Q: What does transition-state theory on HSE06-D3(BJ)//r²SCAN+rVV10 with a ωB97M-V cluster correction give for the etch step (*O)2Si(OH)2 + HF(g) → (*O)SiF(OH)2 + *OH (HF breaking the Si-O back bond; once the site has reacted with 1 H2O) on α-cristobalite SiO2(101) slab terminated by 4.9 single Si–OH groups per nm² of surface (1.63 nm² slab model) (remark: r2SCAN+rVV10 missed its lab check on barriers)?
A: The log10(r/s⁻¹) for barrier crossing per vacant site from the gas at 1 Torr and 25 °C is -12.3, the log10(r/s⁻¹) for barrier crossing per vacant site from the gas at 1 Torr and 250 °C is -6.4, the log10(r/s⁻¹) for barrier crossing per vacant site from the gas at 1 Torr and 600 °C is -3.2, the log10 of the rate constant in s⁻¹ for reaction from the adsorbed state at 25 °C is -11.4, the log10 of the rate constant in s⁻¹ for reaction from the adsorbed state at 250 °C is -1.5 and the log10 of the rate constant in s⁻¹ for reaction from the adsorbed state at 600 °C is 3.7.

Q: What does transition-state theory on ωB97M-V//r²SCAN+rVV10 give for the reaction Si3H8(g) + H* → SiH3* + Si2H6(g) (exchange with a surface group; the two bonds swap partners) at a surface Ge atom on H-covered Ge(110) (1.36 nm² cell) (remark: not checked against measurements; a lower path may exist)?
A: The log10(rate/s⁻¹) per free site from the gas at 1 Torr, 300 °C is -17.6, the log10(rate/s⁻¹) per free site from the gas at 1 Torr, 400 °C is -14.8, the log10(rate/s⁻¹) per free site from the gas at 1 Torr, 500 °C is -12.7, the log10 of the rate constant in s⁻¹ from the adsorbed state at 300 °C is -9.6, the log10 of the rate constant in s⁻¹ from the adsorbed state at 400 °C is -6.3 and the log10 of the rate constant in s⁻¹ from the adsorbed state at 500 °C is -3.9.

Task: estimate the transition-state theory on rev-vdW-DF2//r²SCAN+rVV10 result for the etch step (*Ge)2(*GeH)Si(OH) + H2O(g) → (*Ge)(*GeH)Si(OH)2 + *GeH (H2O breaking the Si-Ge back bond) on Si0.5Ge0.5(100)-(2×1):H (one H per dimer atom) (Si site with initial bond lengths Si-O 1.66 Å and Si-Ge 2.39, 2.39, 2.46 Å, breaking the 2.39 Å bond, 1.22 nm² cell) (remark: r2SCAN+rVV10 missed its lab check on barriers; one random arrangement of the alloy).
Answer: log10(r/s⁻¹) for barrier crossing per vacant site from the gas at 1 Torr and 25 °C -12.7, log10(r/s⁻¹) for barrier crossing per vacant site from the gas at 1 Torr and 250 °C -6.3, log10(r/s⁻¹) for barrier crossing per vacant site from the gas at 1 Torr and 600 °C -2.8, log10 of the rate constant in s⁻¹ for reaction from the adsorbed state at 25 °C -10.3, log10 of the rate constant in s⁻¹ for reaction from the adsorbed state at 250 °C -0.9 and log10 of the rate constant in s⁻¹ for reaction from the adsorbed state at 600 °C 4.1

Task: estimate the transition-state theory on rev-vdW-DF2//r²SCAN+rVV10 result for the reaction N-ZrCl3* + NH3 → N-ZrCl2(NH2)* + HCl (co-reactant's ligand exchange; following N-H* + ZrCl4 → N-ZrCl3* + HCl; the grafted Zr is bonded to one N and three NH2 of the surface) on (0001) surface of β-Si3N4 covered by 6.0 NH2 and 6.0 NH per nm² (lateral cell area of 1.50 nm²) (remark: r2SCAN+rVV10 missed its lab check on barriers; the products lie above the transition state; the saddle may be that of another motion).
Answer: log10(rate/s⁻¹) per free site from the gas at 1 Torr, 100 °C -7.7, log10(rate/s⁻¹) per free site from the gas at 1 Torr, 200 °C -5.3, log10(rate/s⁻¹) per free site from the gas at 1 Torr, 300 °C -3.7, log10(rate/s⁻¹) per free site from the gas at 1 Torr, 400 °C -2.5, log10 of the rate constant in s⁻¹ from the adsorbed state at 100 °C -3.8 and log10 of the rate constant in s⁻¹ from the adsorbed state at 200 °C -0.3